At the hybrid DFT (HSE06) level, Al1 Hf4 N4 in I4/m, No. 87 shows a calculated band gap of 0.00 eV.